- monoclinic BaS2 (C2/c, monoclinic), As(S) center, in the growth that favours it most: r²SCAN+rVV10 with HSE06 band edges formation energy ΔEf with the Fermi level at the center of the bandgap 2.33 eV
- Mg6CdZnO8 (P4/mmm), In on Cd's site, in the growth that favours it most: r²SCAN with HSE06 band edges (remark: further charges may be stable) formation energy ΔEf with the Fermi level at the center of the bandgap -0.27 eV